Simulation summary

At the ωB97X-D3(BJ) level, the gas-phase abstraction Rh(C2H4)2(acac) + CH3 → Rh(CH3C(O)CHC(CH2)O)(C2H4)2 + CH4 (acac: acetylacetonate) shows a S(TS) − S(separated reactants) at 298 K and 1 bar on the doublet spin surface of -121.6 J/(mol K) and a zero-point energy correction to the activation enthalpy from separated reactants (doublet pathway) of -2.6 kJ/mol. According to ωB97X-D3(BJ), the gas-phase oxidative addition of CH3OH to Ru(CO)3 to form RuH(CH3O)(CO)3 has an activation entropy at 298 K and 1 bar relative to the separated reactants on the singlet surface of -167.4 J/(mol K) and a zero-point energy correction to the activation enthalpy from separated reactants (singlet pathway) of -5.6 kJ/mol. According to ωB97X-D3(BJ), the insertion SiCl4(g) + SiCl2(g) → Si2Cl6(g) has an activation entropy at 298 K and 1 bar relative to the separated reactants on the singlet surface of -162.2 J/(mol K) and a zero-point energy correction to the activation enthalpy from separated reactants (singlet pathway) of 2.1 kJ/mol. According to ωB97X-D3(BJ), the gas-phase reaction WF6 + Si(OSiH3)3 → WF5 + SiF(OSiH3)3 (second reactant: a molecular model of an E′ centre, which is a threefold Si with an unpaired electron; surface modeled: silica) has a S(TS) − S(separated reactants) at 298 K and 1 bar on the doublet spin surface of -146.8 J/(mol K) and a zero-point energy correction to the activation enthalpy from separated reactants (doublet pathway) of -1.2 kJ/mol. At the ωB97X-D3(BJ) level, the gas-phase addition of HCl to WOF4 to form W(OH)ClF4 shows an activation entropy at 298 K and 1 bar relative to the separated reactants on the singlet surface of -140.5 J/(mol K) and a zero-point energy correction to the activation enthalpy from separated reactants (singlet pathway) of -0.2 kJ/mol. According to ωB97X-D3(BJ), the gas-phase reaction Al(CH3CH(CH3)O)(CH3)2 + Si(NH2)4 → Al(CH3CH(CH3)O)(CH3)(NH2) + Si(CH3)(NH2)3 (second reactant: a molecular model of an amino group; surface modeled: silicon nitride) (remark: another of the model's groups binds in the highest saddle, which may lie too low) has an activation entropy at 298 K and 1 bar relative to the separated reactants on the singlet surface of -233.4 J/(mol K) and a zero-point energy correction to the activation enthalpy from separated reactants (singlet pathway) of 14.2 kJ/mol. At the ωB97X-D3(BJ) level, the gas-phase addition of SiH4 to MoO2I2 to form MoO(SiH3)(OH)I2 shows an activation entropy at 298 K and 1 bar relative to the separated reactants on the singlet surface of -142.6 J/(mol K) and a zero-point energy correction to the activation enthalpy from separated reactants (singlet pathway) of 0.5 kJ/mol. According to ωB97X-D3(BJ), the gas-phase reaction HF + Si(NH2)3 → H + SiF(NH2)3 (second reactant: a molecular model of a K centre, which is a threefold Si with an unpaired electron; surface modeled: silicon nitride) has a S(TS) − S(separated reactants) at 298 K and 1 bar on the doublet spin surface of -151.3 J/(mol K) and a zero-point energy correction to the activation enthalpy from separated reactants (doublet pathway) of -1.3 kJ/mol. At the ωB97X-D3(BJ) level, the gas-phase protolysis RuCl4 + CH3OH → Ru(CH3O)Cl3 + HCl (remark: a ground state's spin is unsure) shows an activation entropy at 298 K and 1 bar relative to the separated reactants on the singlet surface of -153.8 J/(mol K) and a zero-point energy correction to the activation enthalpy from separated reactants (singlet pathway) of -7.6 kJ/mol. At the ωB97X-D3(BJ) (ωB97X-V for some structures) level, the gas-phase oxidative addition of CH3OH to Ru(C6H6) to form RuH(C6H6)(CH3O) shows a Δ‡S at 298 K and 1 bar (triplet path, vs. separated reactants) of -137.7 J/(mol K) and a ΔZPE‡ relative to separated reactants (triplet path) of -9.3 kJ/mol. According to ωB97X-D3(BJ), the reaction of MoF6 with HI to form MoF5I and HF in the gas phase has an activation entropy at 298 K and 1 bar relative to the separated reactants on the singlet surface of -134.0 J/(mol K) and a zero-point energy correction to the activation enthalpy from separated reactants (singlet pathway) of 1.9 kJ/mol. According to ωB97X-D3(BJ), the gas-phase reaction MoCp2 + HOSiH2OSiH2OH → MoH(OSiH2OSiH2OH)Cp2 (second reactant: a molecular model of a pair of neighbouring silanols; surface modeled: silica) has an activation entropy at 298 K and 1 bar relative to the separated reactants on the singlet surface of -230.3 J/(mol K) and a zero-point energy correction to the activation enthalpy from separated reactants (singlet pathway) of 2.0 kJ/mol. At the ωB97X-D3(BJ) level, the gas-phase ligand-exchange reaction NbI5 + SiH3N(CH3)2 → Nb(N(CH3)2)I4 + SiH3I shows an activation entropy at 298 K and 1 bar relative to the separated reactants on the singlet surface of -214.7 J/(mol K) and a zero-point energy correction to the activation enthalpy from separated reactants (singlet pathway) of 8.6 kJ/mol. At the ωB97X-D3(BJ) level, the gas-phase ligand exchange MoCp2Cl2 + AlH3 → MoHCp2Cl + AlH2Cl shows an activation entropy at 298 K and 1 bar relative to the separated reactants on the singlet surface of -160.3 J/(mol K) and a zero-point energy correction to the activation enthalpy from separated reactants (singlet pathway) of 6.1 kJ/mol. According to ωB97X-D3(BJ), the bimolecular gas-phase abstraction step O + SiH(CH3)3 → Si(CH3)3 + OH has a Δ‡S at 298 K and 1 bar (triplet path, vs. separated reactants) of -97.9 J/(mol K) and a ΔZPE‡ relative to separated reactants (triplet path) of -7.2 kJ/mol. At the ωB97X-D3(BJ) level, the reaction WOCl4(g) + SiH3N(CH3)2(g) → WO(N(CH3)2)Cl3(g) + SiH3Cl(g) shows an activation entropy at 298 K and 1 bar relative to the separated reactants on the singlet surface of -209.9 J/(mol K) and a zero-point energy correction to the activation enthalpy from separated reactants (singlet pathway) of 10.8 kJ/mol. According to ωB97X-D3(BJ), the bimolecular gas-phase abstraction step H + YCl3 → YCl2 + HCl has a S(TS) − S(separated reactants) at 298 K and 1 bar on the doublet spin surface of -71.6 J/(mol K) and a zero-point energy correction to the activation enthalpy from separated reactants (doublet pathway) of 16.5 kJ/mol. At the ωB97X-D3(BJ) level, the reaction of Co(CH2CHCH2)(CO)3 with N2H4 to form Co(NH2NH)(CO)3 and CH3CHCH2 in the gas phase shows an activation entropy at 298 K and 1 bar relative to the separated reactants on the singlet surface of -166.8 J/(mol K) and a zero-point energy correction to the activation enthalpy from separated reactants (singlet pathway) of -9.3 kJ/mol. At the ωB97X-D3(BJ) level, the bimolecular gas-phase abstraction step H + GeH4 → GeH3 + H2 shows a S(TS) − S(separated reactants) at 298 K and 1 bar on the doublet spin surface of -74.8 J/(mol K) and a zero-point energy correction to the activation enthalpy from separated reactants (doublet pathway) of -1.4 kJ/mol. At the ωB97X-D3(BJ) level, the metathesis reaction TiCl4 + Si2H6 → TiHCl3 + SiH3SiH2Cl in the gas phase shows an activation entropy at 298 K and 1 bar relative to the separated reactants on the singlet surface of -137.4 J/(mol K) and a zero-point energy correction to the activation enthalpy from separated reactants (singlet pathway) of 3.8 kJ/mol. According to ωB97X-D3(BJ), the metathesis reaction Ni(CH2CHCH2)2 + Si2H6 → NiH(CH2CHCH2) + CH2CHCH2SiH2SiH3 in the gas phase has an activation entropy at 298 K and 1 bar relative to the separated reactants on the singlet surface of -165.6 J/(mol K) and a zero-point energy correction to the activation enthalpy from separated reactants (singlet pathway) of 7.8 kJ/mol. According to ωB97X-D3(BJ), the gas-phase abstraction Ta((CH3)3CN)(N(CH3)2)3 + H → Ta((CH3)3CN)(CH3NCH2)(N(CH3)2)2 + H2 has a S(TS) − S(separated reactants) at 298 K and 1 bar on the doublet spin surface of -81.3 J/(mol K) and a zero-point energy correction to the activation enthalpy from separated reactants (doublet pathway) of -6.1 kJ/mol. At the ωB97X-D3(BJ) level, the gas-phase reaction CoCp2 + Si(OH)(NH2)3 → Co(OSi(NH2)3)Cp + CpH (second reactant: a molecular model of a silanol on nitride; surface modeled: silicon nitride) (remark: another of the model's groups binds in the highest saddle, which may lie too low) shows an activation entropy at 298 K and 1 bar (from separated reactants, quartet path) of -171.1 J/(mol K) and a zero-point contribution to the activation enthalpy (from separated reactants, quartet path) of -8.2 kJ/mol. According to ωB97X-D3(BJ), the homogeneous gas reaction Zn(CH3)2 + CH3 → Zn(CH2)(CH3) + CH4 (abstraction route) has a S(TS) − S(separated reactants) at 298 K and 1 bar on the doublet spin surface of -115.6 J/(mol K) and a zero-point energy correction to the activation enthalpy from separated reactants (doublet pathway) of -1.3 kJ/mol.